DFT results

1. yttrium digermanate (Y2Ge2O7) (P21/c): r2SCAN+rVV10 (remark: with most of the surface rearranged) elongation of the Wulff shape 1.08, particle flatness (Wulff model) 1.11, formation energy of a 5 nm nanoparticle -2.702 eV atom⁻¹, sphericity (Wulff construction) 0.93
2. Ba7Bi4O (barium bismuth oxide) (C2/m): r2SCAN+rVV10 elongation of the Wulff shape 1.01, particle flatness (Wulff model) 1.03, fraction of the Wulff shape covered by the predominant {hkl} family 23 %, ⟨γ⟩_Wulff 0.49 J m⁻², formation energy of a 5 nm nanoparticle -1.215 eV atom⁻¹, sphericity (Wulff construction) 0.92
3. Zr2Co2Zn (Immm): r²SCAN elongation of the Wulff shape 1.04, particle flatness (Wulff model) 1.06, fraction of the Wulff shape covered by the predominant {hkl} family 37 %, ⟨γ⟩_Wulff 1.98 J m⁻², formation energy of a 5 nm nanoparticle -0.030 eV atom⁻¹, sphericity (Wulff construction) 0.96
4. HfFeSi2 (hafnium iron silicide) (Immm): r²SCAN elongation of the Wulff shape 1.1, particle flatness (Wulff model) 1.036, fraction of the Wulff shape covered by the predominant {hkl} family 19 %, ⟨γ⟩_Wulff 2.02 J m⁻², formation energy of a 5 nm nanoparticle -0.356 eV atom⁻¹
5. corundum-type dititanium trioxide: r2SCAN+rVV10 elongation of the Wulff shape 1.12, particle flatness (Wulff model) 1, fraction of the Wulff shape covered by the predominant {hkl} family 53 %, ⟨γ⟩_Wulff 1.634 J m⁻², formation energy of a 5 nm nanoparticle -3.088 eV atom⁻¹, sphericity (Wulff construction) 0.93
6. AgZn2InTe4 (silver zinc indium telluride) (I-42m): r2SCAN+rVV10 elongation of the Wulff shape 1, particle flatness (Wulff model) 1.01, fraction of the Wulff shape covered by the predominant {hkl} family 58 %, ⟨γ⟩_Wulff 0.42 J m⁻², formation energy of a 5 nm nanoparticle -0.315 eV atom⁻¹, sphericity (Wulff construction) 0.921
7. O3-NaTiO2 (R-3m): r²SCAN elongation of the Wulff shape 1, particle flatness (Wulff model) 1.09, ⟨γ⟩_Wulff 0.832 J m⁻², formation energy of a 5 nm nanoparticle -2.624 eV atom⁻¹, sphericity (Wulff construction) 0.84
8. Eu5Zr3S12 (europium zirconium sulfide) (P-62m): r²SCAN elongation of the Wulff shape 1.47, particle flatness (Wulff model) 1, fraction of the Wulff shape covered by the predominant {hkl} family 59 %, ⟨γ⟩_Wulff 0.57 J m⁻², formation energy of a 5 nm nanoparticle -2.024 eV atom⁻¹, sphericity (Wulff construction) 0.92
9. Cu2HgSiTe3Se (Cm): r2SCAN+rVV10 elongation of the Wulff shape 1.04, particle flatness (Wulff model) 1.131, fraction of the Wulff shape covered by the predominant {hkl} family 29 %
10. La3AlCl3 (lanthanum aluminum chloride) (Pm-3m): r2SCAN+rVV10 elongation of the Wulff shape 1, particle flatness (Wulff model) 1, ⟨γ⟩_Wulff 0.623 J m⁻², formation energy of a 5 nm nanoparticle -1.618 eV atom⁻¹
11. hcp hafnium metal (P63/mmc): r²SCAN elongation of the Wulff shape 1.02, particle flatness (Wulff model) 1, fraction of the Wulff shape covered by the predominant {hkl} family 44 %, ⟨γ⟩_Wulff 2.009 J m⁻², formation energy of a 5 nm nanoparticle 0.346 eV atom⁻¹, sphericity (Wulff construction) 0.97
12. intermetallic GaAl3 (Pm-3m): r²SCAN elongation of the Wulff shape 1, particle flatness (Wulff model) 1, fraction of the Wulff shape covered by the predominant {hkl} family 59 %, ⟨γ⟩_Wulff 0.803 J m⁻², formation energy of a 5 nm nanoparticle 0.160 eV atom⁻¹, sphericity (Wulff construction) 0.95
13. Ba2CdSe3 (Pnma): r2SCAN+rVV10 elongation of the Wulff shape 1.07, particle flatness (Wulff model) 1.049, fraction of the Wulff shape covered by the predominant {hkl} family 24 %, ⟨γ⟩_Wulff 0.59 J m⁻², formation energy of a 5 nm nanoparticle -1.722 eV atom⁻¹, sphericity (Wulff construction) 0.93
14. intermetallic La3Cu11 (Immm): r2SCAN+rVV10 elongation of the Wulff shape 1.07, particle flatness (Wulff model) 1.002, fraction of the Wulff shape covered by the predominant {hkl} family 40 %, ⟨γ⟩_Wulff 1.37 J m⁻², formation energy of a 5 nm nanoparticle 0.057 eV atom⁻¹, sphericity (Wulff construction) 0.96
15. Y5TeSe4 (C2/m): r2SCAN+rVV10 elongation of the Wulff shape 1.01, particle flatness (Wulff model) 1.02, ⟨γ⟩_Wulff 0.741 J m⁻², formation energy of a 5 nm nanoparticle -1.770 eV atom⁻¹
16. NbGaSi (niobium gallium silicide) (Cmcm): r2SCAN+rVV10 elongation of the Wulff shape 1.1, particle flatness (Wulff model) 1, fraction of the Wulff shape covered by the predominant {hkl} family 23 %, ⟨γ⟩_Wulff 2.08 J m⁻², formation energy of a 5 nm nanoparticle -0.254 eV atom⁻¹, sphericity (Wulff construction) 0.96